At the a tunnelling model on r2SCAN (VASP, relaxed) level, Sb-doped a-Ti₀.₅₀Si₀.₅₀/Si contact sample 15 (dopant on Si site 4, layer 2, coordination: 1 Ti + 4 Si) shows a base-10 logarithm of the contact resistivity in Ω·cm² of -9.29. According to r2SCAN (our DFT code, on a learned potential's structure), a (101̄1) grain boundary in ruthenium modeled in a 2-fold cell with sulfur occupying interstice 2 and replacing the host atom at the spacious site has an area-specific resistance (ASR) of 0.8374 fΩ m². At the CCSD(T) (PySCF, jul-cc-pV(D+d)Z) level, the reaction between HF and the F₂Si group in an H-passivated Si₂O₂ ring cluster shows an activation energy Ea of 0.441 eV and a ΔE_rxn of -1.566 eV. At the r2SCAN (VASP, relaxed) level, Al for Si in plane 3 (site 1, with 4 Si as neighbours) at a contact of amorphous Ti0.50Si0.50 on Si, sample 14 shows an E_seg relative to the bulk of -1.43 eV, a ΦBn shift of 0.418 eV and an added volume ΔV from the dopant of 6.10 Å³. According to HSE06 (VASP), O* on strained Au(111) (ε = +2%) has a ΔE_ads(O, θ = 1/4 ML) of 0.275 eV and an adsorbate-induced work function change at 1/4 ML of 0.72 eV. According to PET-MAD (a learned potential), the B-decorated Σ17(410) boundary in W (interstitial position 1) has a mean segregation energy ΔE_seg per point defect of -4.06 eV and a grain-boundary free volume of 0.349 angstrom. According to r2SCAN (our DFT code, unrelaxed), the selenium impurity replacing silicon at film site 1, surrounded by 4 Si atoms, in sample 18 of an amorphous Ti₀.₅₀Si₀.₅₀ contact to silicon has an E_seg relative to the bulk of -0.821 eV and a ΦBn shift of -0.731 eV. At the r2SCAN (our DFT code, relaxing) level, Mo Σ11(332) with C_i at GB site 1 shows a mean segregation energy ΔE_seg per point defect of -2.16 eV, a γGB of 0.444 J/m², a grain-boundary free volume of 0.394 angstrom and an area-specific resistance (ASR) of 1.034 fΩ m².